Q: What does r2SCAN meta-GGA give for ordered Sn0.4375Ge0.5625 in Cm, #8?
A: The lattice constant a is 7.442 Å, the lattice constant b is 4.297 Å and the lattice constant c is 28.27 Å.

Q: What does r2SCAN meta-GGA give for Zn substituting for Al in AlSnO3 in P-31m (1 in 6)?
A: The lattice constant a is 5.001 Å, the lattice constant c is 6.468 Å, the mean distance from the doped site to its 6 nearest neighbours is 2.009 Å and the change in volume per atom is 1.463 %.

Task: estimate the r2SCAN meta-GGA result for a neutral V_In center in Hf9In2Al in P4/mmm, #123 (24 atoms/cell).
Answer: mean outward shift of the defect site's first shell of neighbours -0.017 Å and largest shift of a host atom 0.039 Å

Task: estimate the v2-sregTM result for CoAuIn(11-20) surface in P3m1, #156 (8.9 Å thick film).
Answer: net moment 0.53 μB/atom

Q: What does DFT (PBEsol) give for K2CdGeSe4 in I-42m, #121?
A: The energy of formation is -0.79 eV/atom.

Task: estimate the HSE12s result for Mg3Y4Bi in R-3m, #166.
Answer: theoretical band gap 0.00 eV

Task: estimate the PET-MAD-S 1.6 (machine-learned potential) result for SrAsF in Cmcm, #63.
Answer: volume 20.8 Å³/atom

Q: What does DFT (PBEsol) give for MnNiSn(11-20) surface in P63/mmc, #194 (4.3 Å thick film)?
A: The work function is 4.57 eV.

Q: What does r2SCAN meta-GGA give for a neutral Rh_Ag center in Ba8RhPtAg2 in P2/m, #10 (24 atoms/cell)?
A: The mean outward shift of the defect site's first shell of neighbours is -0.225 Å and the largest shift of a host atom is 0.265 Å.

Q: What does DFT (PBEsol) give for MnNi3(0001) surface in R-3m, #166 (4.0 Å thick film)?
A: The surface energy is 2.33 J/m2.

Task: estimate the MACE-MPA-0 (machine-learned potential) result for ordered Hg0.5Zn0.5Se(110) surface in I-42d, #122 (6.3 Å thick film).
Answer: surface energy 0.23 J/m2

Q: What does HSE06 hybrid DFT give for C49 titanium disilicide(110) surface in Cmcm, #63 (6.8 Å thick film)?
A: The work function is 3.27 eV.
In the lab, TiSi2 (Fddd) shows a work function of 3.95 eV.

Q: What does r2SCAN meta-GGA give for silver(III) oxide in Fdd2, #43?
A: The mean electron mass is 0.87 m_e.

Q: What does SCAN+rVV10 give for Cs2PoCl2Br4 in I4/mmm?
A: The theoretical band gap is 2.93 eV.

Task: estimate the r2SCAN meta-GGA result for LuBiO2(11-20) surface in R-3m, #166 (3.4 Å thick film).
Answer: electron affinity 3.70 eV

Q: What does r2SCAN meta-GGA give for a W_Mo center in Cs3MoO3F3 in R3, #146 (1 in every 4 substituted) (remark: doubtful: two programs disagree under PBEsol)?
A: The substitution energy is -0.85 eV.